compound; space group; system; theory; electron affinity [eV]
ordered MgS0.5Se0.5 (11-20); No. 156; film thickness 8.3 Å; DFT (PBE); 3.30
In2GaAlN4; Cm; (010) surface, 6.7 Å film; HSE06@PBE; 4.27
NaTaN2; R-3m; (11-20) surface, 4.7 Å film; r2SCAN meta-GGA; 3.00
ordered Ga0.75Al0.25N (010); No. 8; film thickness 7.9 Å; DFT-LDA; 3.94
Sn2S3Se; P21/m; sheet, 2 layers; HSE06@PBE; 4.95
Si2GeN4 (010); No. 11; film thickness 4.4 Å; HSE06@PBE; 4.78
zinc-blende ScN; F-43m; (110) surface, 10.3 Å film; r²SCAN+rVV10; 1.96
Pb2SSe; P4mm; (110) surface, 18.4 Å film; DFT (PBEsol); 3.67